Simulation summary

We ran r²SCAN+rVV10 on AcH2Br in P-3m1 and found that its E(VB) − E(VB−1) is 0.85 eV.
When cubic Ba₄Ga₆O₁₂S in I4̄3m is calculated with DFT (r2SCAN), the E(VB) − E(VB−1) is 0.00 eV.
When K3TlBr4 in I4/mmm is calculated with r²SCAN+rVV10, the E(VB) − E(VB−1) is 1.41 eV.
We ran DFT (r2SCAN) on orthorhombic Ba-Mg-Sn compound Ba₃MgSn₂ in Ibam and found that its E(VB) − E(VB−1) is 0.04 eV.
We ran DFT (r2SCAN) on monoclinic Ca₃Ce₂ZrN₆ (calcium cerium zirconium nitride) in C2/m and found that its E(VB) − E(VB−1) is 0.09 eV.
When rhombohedral Mg₃N₂ (magnesium nitride) in R3̄c is calculated with DFT (r2SCAN), the E(VB) − E(VB−1) is 0.26 eV.
We ran r²SCAN+rVV10 on triclinic C₇H₅BrO₃ in P1̄ and found that its E(VB) − E(VB−1) is 0.09 eV.
We ran DFT (r2SCAN) on Li2SrCrN3 in Pbca and found that its E(VB) − E(VB−1) is 0.00 eV.
We ran r²SCAN+rVV10 on orthorhombic Sr₃PdAs₂ (strontium palladium arsenide) in Pnma and found that its E(VB) − E(VB−1) is 0.00 eV.
When orthorhombic Na₅CaBr₇ (sodium calcium bromide) in Cmcm is calculated with r²SCAN+rVV10, the E(VB) − E(VB−1) is 0.00 eV.
When RbNaTiS3 in Cmcm is calculated with r²SCAN+rVV10, the E(VB) − E(VB−1) is 0.00 eV.
When monoclinic Na₂Al₂ZrS₆ (sodium aluminum zirconium sulfide) in C2/m is calculated with DFT (r2SCAN), the E(VB) − E(VB−1) is 0.05 eV.
We ran r²SCAN+rVV10 on RbNa2AgBr4 in Cmcm and found that its E(VB) − E(VB−1) is 0.00 eV.
We ran DFT (r2SCAN) on TiMnRhSi in F-43m and found that its E(VB) − E(VB−1) is 0.00 eV.
When rhombohedral Y₉InSi₃S₂₁ in R3 is calculated with DFT (r2SCAN), the E(VB) − E(VB−1) is 0.00 eV.
We ran DFT (r2SCAN) on trigonal Rb₃La(PO₄)₂ in P3̄m1 and found that its E(VB) − E(VB−1) is 0.00 eV.
When orthorhombic NaSCN in Pnma is calculated with DFT (r2SCAN), the E(VB) − E(VB−1) is 0.00 eV.
We ran r²SCAN+rVV10 on trigonal ordered Cs₁.₅RbK₀.₅As in P3m1 and found that its E(VB) − E(VB−1) is 0.08 eV.
We ran r²SCAN+rVV10 on CsLi2As in Pmmn and found that its E(VB) − E(VB−1) is 0.17 eV.
We ran r²SCAN+rVV10 on orthorhombic ZrHI₃ in Ima2 and found that its E(VB) − E(VB−1) is 0.25 eV.
When rhombohedral Ba₃P₂S₈ in R3̄m is calculated with r²SCAN+rVV10, the E(VB) − E(VB−1) is 0.00 eV.
When tetragonal RbNa₂CuO₂ (rubidium sodium copper oxide) in I4mm is calculated with DFT (r2SCAN), the E(VB) − E(VB−1) is 0.00 eV.
We ran r²SCAN+rVV10 on rhombohedral AcAgTeSe in R3̄m and found that its E(VB) − E(VB−1) is 0.00 eV.
When orthorhombic Mo₂O₃(PO₄)₂ in Pnma is calculated with DFT (r2SCAN), the E(VB) − E(VB−1) is 0.00 eV.
When orthorhombic LaB₂O₄F in Pbca is calculated with DFT (r2SCAN), the E(VB) − E(VB−1) is 0.00 eV.
We ran DFT (r2SCAN) on monoclinic ThVO₄F in C2/m and found that its E(VB) − E(VB−1) is 0.20 eV.
When monoclinic C₁₂H₈O₂S in P2₁ is calculated with r²SCAN+rVV10, the E(VB) − E(VB−1) is 0.11 eV.
When rhombohedral LiHg₂IO₆ in R3̄ is calculated with DFT (r2SCAN), the E(VB) − E(VB−1) is 0.00 eV.
We ran DFT (r2SCAN) on orthorhombic LaBiF₆ (lanthanum bismuth fluoride) in Amm2 and found that its E(VB) − E(VB−1) is 0.86 eV.
When HfZr2Ni4Bi2Sb2 in I-42m is calculated with DFT (r2SCAN), the E(VB) − E(VB−1) is 0.00 eV.
When monoclinic LiCdInSe₃ (lithium cadmium indium selenide) in Cm is calculated with r²SCAN+rVV10, the E(VB) − E(VB−1) is 0.06 eV.
We ran r²SCAN+rVV10 on C14H7ClN4O5 in P-1 and found that its E(VB) − E(VB−1) is 0.06 eV.